Crystal  Symmetry  Case  Theory  Average Si–O bond length over 3 neighbors, defect's Si with the shorter nearest-O distance, 96-site supercell, single k-point [Å]  Average Si–O bond length over 3 neighbors, defect's Si with the longer nearest-O distance, 96-site supercell, single k-point [Å]
ordered Hf0.5Zr0.5O2  Pc  pair made of Hf-site Si and Hf-site Si, orthorhombic (polar), alternately stacked (001) planes of Hf and Zr, defect charge 0, C1 point symmetry  PBEsol at r²SCAN's lattice  1.738  1.751